Computed values

Formula, Space group, Case, Functional, Remark, "d_min(Li–O), q = +1 [Å]", "Δr(Li) from the lattice site, q = +1 [Å]", "d_min(Li–O), q = 0 [Å]", "Δr(Li) from the lattice site, q = 0 [Å]", "d_min(Li–O), q = -3 [Å]", "Δr(Li) from the lattice site, q = -3 [Å]"
tetragonal BaTiO3, P4mm, Li on Ti's site, DD-RSH-CAM, the perfect host is probably unstable at 0 K; this charge state isn't settled, 1.87, 0.63, 1.87, 0.60, 2.14, 0.02